Simulation summary

## Ga3AsN2 in Cmc21, orthorhombic, neutral fluorine in an interstitial position, 36-site supercell, all Δμ = 0 relative to the elemental phases
r2SCAN+D3(BJ) results
remark: doubtful: it includes the strain energy of another functional's geometry
E_form: -1.1 eV

## TaMoC2 in P-6m2
MACE-MPA-0 (machine-learned potential) results
wavenumber of the lowest-lying optical phonon at the Brillouin zone centre (negative if imaginary): 140.3 cm-1

## NbSi2, (0001) film, thickness t ≈ 13 Å
GGA-PBE results
average DOS within approximately ±0.2 eV of the Fermi level: 0.692 states/eV per atom

## ordered Sn0.5Ge0.5Bi2Te4 in C2/m, monoclinic, sheet, 2 layers thick
rev-vdW-DF2 results
hole effective mass (harmonic mean over directions): 0.334 m₀

## ordered LiAl0.75Ga0.25O2 in P1, triclinic
r2SCAN+rVV10 results
theoretical bandgap: 5.2 eV

## CdSnAs2(11-20) surface in R-3m, rhombohedral, t_film = 6.0 Å
rSCAN results
average DOS within approximately ±0.2 eV of the Fermi level: 0.757 states/eV per atom

## MgCdZn4O6(010) surface in Cm, monoclinic, t_film = 15.1 Å
GGA-PBE results
E_vac − E_CBM: 5.1 eV

## Pb3S2Se in Imm2, orthorhombic
PET-OMAD-S (machine-learned potential) results
remark: doubtful
formation enthalpy: -0.5 eV atom⁻¹

## K2Pb2Si2O7 in P-3, (10-10) surface, 14.9 Å film
GGA-PBE results
mean nearest-neighbor separation: 1.907 Å
distance between the top and bottom atomic planes of the slab: 13.68 Å
shortest interatomic distance d_min: 1.648 Å

## ordered H2Mg0.5Cd0.5O2 in C2/m, monoclinic, sheet, 1L nanosheet
r2SCAN+D4 results
E_vac − E_CBM: 1.2 eV

## NiCr2Se4 in Fd-3m, cubic
GGA-PBE results
remark: doubtful
average DOS within approximately ±0.4 eV of the Fermi level: 0.551 states/eV per atom
spin polarization near the Fermi level: 56.71 %
maximum spin magnetic moment on a single atom: 2.780 μ_B

## ordered InP0.75As0.25(010) surface in Cm, monoclinic, t_film = 10.5 Å
r²SCAN results
ionization potential: 5.4 eV